r2SCAN predicts that Sr4Ga6O12S (I-43m) (+1.5% biaxial strain in the (001) plane) has an elastic strain energy of 1.741 meV/atom and a mean in-plane stress (negative in compression) of 1.058 GPa. MACE-MPA-0 (machine-learned potential) predicts that MoNi$_{2}$Ru$_{3}$ (Amm2, No. 38) (ε = +2% along [100], all other strain components zero) has an elastic strain energy of 7.403 meV/atom and an axial stress under uniaxial loading (tensile positive) of 8.637 GPa. PET-MAD-S 1.6 (machine-learned potential) gives ordered In$_{0.75}$Al$_{0.25}$Sb (P2/m, No. 10) ([100], [010] shear strain component = +1.2%) an elastic strain energy of 0.295 meV/atom and a τ of 0.306 GPa. CHGNet 0.3.0 (machine-learned potential) gives AuCo$_{4}$Cu$_{5}$Hf$_{6}$ (Amm2, No. 38) (ε_[001] = -1.6%, uniaxial) an elastic strain energy of 0.831 meV/atom and an axial stress under uniaxial loading (tensile positive) of -1.004 GPa. EDIP (force field) predicts that 27H-SiC (P3m1) (+1% uniaxial strain along [11-20]) has an elastic strain energy of 1.213 meV/atom and an axial stress under uniaxial loading (tensile positive) of 3.732 GPa. MACE-MPA-0 (machine-learned potential) gives CrMn$_{6}$Ti$_{5}$ (Immm, No. 71) (ε_[010] = -1.5%, uniaxial) an elastic strain energy of 2.554 meV/atom and an axial stress under uniaxial loading (tensile positive) of -4.213 GPa. r2SCAN predicts that Ga$_{3}$Zn (P4/mmm, No. 123) (ε_[110] = +0.5%, uniaxial) (remark: doubtful) has an elastic strain energy of 0.151 meV/atom. optB88-vdW gives Al$_{2}$LaO$_{6}$Sc (P$\bar{3}$m1, No. 164) (ε_[11$\bar{2}$0] = +1.5%, uniaxial) an elastic strain energy of 0.986 meV/atom and an axial stress under uniaxial loading (tensile positive) of 1.700 GPa. MACE-MPA-0 (machine-learned potential) predicts that CdSTe$_{2}$Zn$_{2}$ (C222, No. 21) ((001) in-plane biaxial strain of +1%) has an elastic strain energy of 0.933 meV/atom and a mean in-plane stress (negative in compression) of 0.587 GPa. optPBE-vdW predicts that CdZnGe2As4 (I-4) (-0.8% uniaxial strain along [001]) has an elastic strain energy of 0.260 meV/atom and an axial stress under uniaxial loading (tensile positive) of -0.392 GPa. SOGGA gives stannite CdCu$_{2}$SnTe$_{4}$ (ε_[100] = +1.5%, uniaxial) an elastic strain energy of 0.669 meV/atom and an axial stress under uniaxial loading (tensile positive) of 0.520 GPa. EAM (force field) predicts that CuPt (C2, No. 5) ((100) in-plane biaxial strain of -2.4%) has an elastic strain energy of 15.14 meV/atom and a mean in-plane stress (negative in compression) of -8.261 GPa. MEAM (force field) predicts that MoPd7 (I4/mmm) (-2.25% biaxial strain in the (100) plane) has an elastic strain energy of 8.675 meV/atom and a mean in-plane stress (negative in compression) of -4.457 GPa. PBEsol gives O$_{5}$Ta$_{2}$ (Cmmm, No. 65) ([001], [100] shear strain component = +5.4%) an elastic strain energy of 7.896 meV/atom and a τ of 3.412 GPa. LAK predicts that AlFeSn (I4mm, No. 107) (under biaxial strain of +2.25% in the (001) plane, other dimensions fixed) (remark: doubtful: the cells may be in different spin or electronic states, so their differences needn't come from the stated change) has an elastic strain energy of -3.095 meV/atom. r2SCAN+D3(BJ) predicts that ε-I$_{4}$Te (ε_[001] = +0.75%, uniaxial) has an elastic strain energy of 0.101 meV/atom and an axial stress under uniaxial loading (tensile positive) of 0.125 GPa. PET-MAD-S 1.6 (machine-learned potential) predicts that Cd$_{2}$Hg$_{4}$S$_{3}$Se$_{3}$ (Cm, No. 8) ((100) in-plane biaxial strain of -0.8%) has an elastic strain energy of 0.392 meV/atom and a mean in-plane stress (negative in compression) of -0.277 GPa. MACE-MPA-0 (machine-learned potential) gives AlC$_{2}$Cr$_{2}$Ti (P6$_{3}$/mmc, No. 194) (ε = +2% along [0001], all other strain components zero) an elastic strain energy of 3.953 meV/atom and an axial stress under uniaxial loading (tensile positive) of 5.843 GPa. MACE-MPA-0 (machine-learned potential) predicts that CoMg$_{2}$Zn$_{3}$ (R$\bar{3}$m, No. 166) ([11$\bar{2}$0], [1$\bar{1}$00] shear strain component = +1.2%) has an elastic strain energy of 0.281 meV/atom and a τ of 0.486 GPa. PET-OMat-S (machine-learned potential) gives CuInPd$_{2}$ (P4/mmm, No. 123) ((110) in-plane biaxial strain of -1%) an elastic strain energy of 2.059 meV/atom and a mean in-plane stress (negative in compression) of -2.100 GPa. PBEsol predicts that Ga$_{5}$Mn$_{2}$ (P4/mbm, No. 127) ((001) in-plane biaxial strain of -1.5%) (remark: doubtful) has an elastic strain energy of 6.084 meV/atom. r2SCAN predicts that MgPb$_{4}$S$_{5}$ (R$\bar{3}$m, No. 166) (ε_[11$\bar{2}$0] = -1.5%, uniaxial) has an elastic strain energy of 1.152 meV/atom and an axial stress under uniaxial loading (tensile positive) of -0.966 GPa. MACE-MPA-0 (machine-learned potential) gives ordered Sn$_{0.2}$Ge$_{0.8}$Se (C2/m, No. 12) (ε_[100] = +1%, uniaxial) an elastic strain energy of 0.322 meV/atom and an axial stress under uniaxial loading (tensile positive) of 0.444 GPa. r2SCAN+D3(BJ) gives LiCaCl3 (Cmc21) (+3.38% shear strain between [001] and [010]) an elastic strain energy of 1.255 meV/atom and a τ of 0.526 GPa. PET-OMat-S (machine-learned potential) gives O3-NaO$_{2}$Sc (R$\bar{3}$m, No. 166) ([0001], [1$\bar{1}$00] shear strain component = +2.25%) an elastic strain energy of 0.796 meV/atom and a τ of 0.998 GPa. r2SCAN predicts that Bi$_{2}$Ge$_{2}$Te$_{5}$ (Cm, No. 8) ((100) in-plane biaxial strain of +1.6%) has an elastic strain energy of 3.992 meV/atom and a mean in-plane stress (negative in compression) of 1.209 GPa. PET-OMat-S (machine-learned potential) predicts that Cs$_{2}$Cu$_{2}$Te$_{4}$Zr (C222, No. 21) ((001) in-plane biaxial strain of -2.25%) has an elastic strain energy of 4.989 meV/atom and a mean in-plane stress (negative in compression) of -1.074 GPa. PET-MAD-S 1.6+D3(BJ) (machine-learned potential) gives CdSe$_{4}$Te$_{2}$Zn$_{5}$ (P31m, No. 157) ((0001) in-plane biaxial strain of -1.6%) an elastic strain energy of 4.501 meV/atom and a mean in-plane stress (negative in compression) of -1.835 GPa. LC-ωPBE gives Si (Ia$\bar{3}$, No. 206) (ε_[110] = +1.5%, uniaxial) an elastic strain energy of 2.653 meV/atom and an axial stress under uniaxial loading (tensile positive) of 3.168 GPa. r2SCAN predicts that Pt3AuPd2Cu6 (I4mm) (-1.5% biaxial strain in the (100) plane) has an elastic strain energy of 4.706 meV/atom and a mean in-plane stress (negative in compression) of -3.721 GPa. PET-OMAD-S (machine-learned potential) gives Pb$_{2}$SSnSrTe$_{3}$ (Pm, No. 6) (ε_[100] = +1%, uniaxial) an elastic strain energy of 0.305 meV/atom and an axial stress under uniaxial loading (tensile positive) of 0.304 GPa. Stillinger-Weber (force field) predicts that Hg$_{3}$SSe$_{5}$Zn$_{3}$ (P3m1, No. 156) (under biaxial strain of +3.6% in the (0001) plane, other dimensions fixed) has an elastic strain energy of 29.07 meV/atom and a mean in-plane stress (negative in compression) of 4.912 GPa.